First-principles data

compound, space group, method, remark, result
Mg13Mn, #12, r²SCAN, -, elastic tensor component C46 1.8 GPa
Nb3Pd2, #139, r²SCAN, elastically unstable, elastic tensor component C11 348 GPa; elastic tensor component C12 110 GPa; elastic tensor component C13 132 GPa; elastic tensor component C33 341 GPa; elastic tensor component C44 81.6 GPa; elastic tensor component C66 -12.0 GPa
LuVO3 perovskite, -, r²SCAN+U, -, elastic tensor component C44 80.5 GPa; elastic tensor component C55 101 GPa; elastic tensor component C66 114 GPa
NbMnGaC, #164, r²SCAN, -, elastic tensor component C11 305 GPa; elastic tensor component C12 89.9 GPa; elastic tensor component C13 104 GPa; elastic tensor component C33 274 GPa; elastic tensor component C44 117 GPa; elastic tensor component C14 -16.7 GPa